bare TiN(100) surface, surface Ti atom (bonded to 5 N, and to C of the adsorbate; level with the adsorbate-free surface's top heavy atom) beside intact adsorbed MeCHO, surface coverage 0.86 nm⁻² by r2SCAN+rVV10 -> shortest bond length Ti-N 2.12 Å, longest bond length Ti-N 2.18 Å, bond length Ti-C (to the adsorbate) 2.24 Å